Computed values

Task: estimate the PBEsol, from the optical spectrum result for hexagonal RhPdSi (P-62m, hexagonal) (wavelength: 633, thickness: 10).
Answer: plasma frequency ω_p of the free electrons 4.02 eV

Q: What does r²SCAN give for orthorhombic AgCuZnO4 (Imma, orthorhombic)?
A: The highest Γ-point phonon frequency without LO–TO splitting is 686 cm^-1.